Simulation summary

According to rev-vdW-DF2, RuCp(CO) adsorbed on Ru(10-15) (remark: this method missed its lab check) has an energy of formation from Ru(s), CH4(g), H2O(g) and H2(g) of 4.20 eV.